DFT results

* tetragonal BaTiO3 in P4mm, Cu on Ti's site: DFT (r2SCAN) (remark: the perfect host is probably unstable at 0 K; the spin is unsure) number of unpaired electrons (q = -1) 2, number of unpaired electrons (q = -2) 1, number of unpaired electrons (q = -3) 0.0, local magnetic moment on the Cu atom in charge state -1, within its PAW sphere 0.92 Bohr magnetons, local magnetic moment on the Cu atom in charge state -2, within its PAW sphere 0.66 Bohr magnetons
* amorphous InGaZnO4 with 6.9 OH groups/nm², Si atom (bonded to 4 O, and to O of the surface) of intact adsorbed Si(OEt)4, coverage = 0.86/nm2: PBEsol ΔSCF on r²SCAN+rVV10 geometries (remark: not checked against measurements; one small patch, and a learned potential made the glass; the surface is metastable, as it has a lower form; partly dissociated, with a bond stretched by over 18%; a bond of the surface opens) core-level Si 2p3/2 binding-energy shift (relative to Si bonded to 4 O in gaseous Si(OEt)4) -0.73 eV
* single Cs atom inserted into an organosilicate glass network (SiCOH) with a 2:3 ratio of methyl groups to Si atoms, εF = Eg/2, referenced to the VBM: r²SCAN+rVV10 on r²SCAN geometries (remark: not checked against measurements; the glass is a bond-switching model) energetically favored charge state 1 e
* wurtzite GaN (10-10) slab model (space group P63mc, 6 cation layers, no substrate), 2×1 slab model with a 33 Å² cross section, 1 NH3 added to each of its two faces: r²SCAN+rVV10 (remark: the same calculation in HSE06 missed its lab check; sensitive to the arrangement of H; the k-mesh can miss a band edge) ionization energy from the bulk VBM averaged over both surfaces 5.40 eV
* Li-Ta co-doped wurtzite GaN with 8.33% Li and 8.33% Ta on the cation sites, relaxed lattice parameters and positions (zero stress), one Ga40Li4Ta4N48 SQS, no configurational averaging: DFT (PBEsol) (remark: not checked against measurements) kt2 (electromechanical coupling) 1.8 %
* Pca2₁ Hf0.5Zr0.5O2 with 6.25% Gd on cation sites, compensated by vacancies on 1.56% of O sites, (001)-oriented film at -3% epitaxial strain, biaxial, one Hf15Zr15Gd2O63 special quasirandom structure, uniform switching in which polar layers become spacers and vice versa: HSE06 on r²SCAN+rVV10 geometries (remark: 4f levels left out) calculated VBM–CBM gap (at the transition state) 5.11 eV
* Pca2₁ HfO2 with 6.25% Sc on cation sites, compensated by vacancies on 1.56% of O sites, one Hf30Sc2O63 quasi-random supercell as a single-domain (001) film, equibiaxial strain of 0%, Voigt axes set with 1 on the long axis and 3 on the polarization vector counted from the fluorite structure: DFT-LDA (remark: not checked against measurements) elastic constant C11 415 GPa, elastic constant C22 406 GPa, elastic constant C33 402 GPa, elastic constant C23 139 GPa, elastic constant C13 134 GPa, elastic constant C12 168 GPa
* Zn/O co-substituted wurtzite Al0.75Sc0.25N (2.08% of cation sites Zn, 2.08% of anion sites O), relaxed lattice parameters and positions (zero stress), one Al35Sc12ZnN47O SQS, no configurational averaging: r²SCAN+rVV10 ε⊥^S (static, E ⊥ c) 9.12, ε∥(0) for E ∥ c at fixed strain 11.94
* O-adatom defect on free-standing monolayer GeS in the puckered phase: dielectric-dependent range-separated hybrid r²SCAN (remark: the same atoms are lower as another defect; an unsure charge correction; such values missed their lab check) transition level ε(0/-2) measured from the VBM 2.61 eV, transition level ε(0/-2) measured down from the CBM 0.85 eV, vacuum-aligned ε(0/-2) -3.53 eV
* OH/NH-covered β-Si3N4(0001), with 6.0 OH nm⁻² and 6.0 NH nm⁻², aniline adsorbed, 1.50 nm² supercell: transition-state theory on optB88-vdW//r²SCAN+rVV10 (remark: not checked against measurements; the slab has a lower form) kB T² d ln k_des/dT for molecular desorption at 250 °C 0.74 eV, log10 of the molecular desorption rate constant in s⁻¹ at 150 °C 8.2, log10 of the molecular desorption rate constant in s⁻¹ at 250 °C 9.9, log10 of the molecular desorption rate constant in s⁻¹ at 350 °C 11.1, log10 of the molecular desorption rate constant in s⁻¹ at 450 °C 11.9
* amorphous In-Zn oxide (In:Zn = 1:3), In atom (neighbours O at 2.09, 2.14, 2.20, 2.21 and 2.41 Å; nearest metal Zn at 3.12 Å; 2.09 Å from the defect) at an O vacancy (charge +1; the missing O was bonded to 2 In and 2 Zn; nearest metals Zn at 1.8 Å, In at 2.1 Å, Zn at 2.2 Å, In at 2.9 Å and Zn at 3.0 Å): HSE06 on r²SCAN geometries (remark: not checked against measurements; a learned potential made the glass; it may ionize in a larger cell; this method's Ga and In couplings were 30 to 70% too small in two measured radicals; the isotropic part lacks core polarization; this form is never the stable one in HSE06) ¹¹⁵In Fermi contact hyperfine coupling 1295 MHz, ¹¹⁵In HFCC (smallest-magnitude principal component) 1250 MHz, A_mid(¹¹⁵In) (hyperfine principal value of intermediate magnitude) 1253 MHz, principal ¹¹⁵In hyperfine coupling constant of greatest magnitude 1381 MHz
* amorphous In-Ga oxide (In:Ga = 3:1), O atom (neighbours Ga at 1.91 Å (which has 5 O), Ga at 1.93 Å (5 O), In at 2.13 Å (5 O); 3.03 Å from the defect) at an O vacancy (charge 0; the missing O was bonded to 1 In and 2 Ga; nearest metals Ga at 2.0 Å, In at 2.0 Å, Ga at 2.7 Å, Ga at 3.2 Å and In at 3.5 Å): HSE06 on r²SCAN geometries (remark: such values missed their lab check; a learned potential made the glass) ¹⁷O quadrupole coupling constant (C_Q) 3.70 MHz, quadrupolar asymmetry parameter ηQ 0.59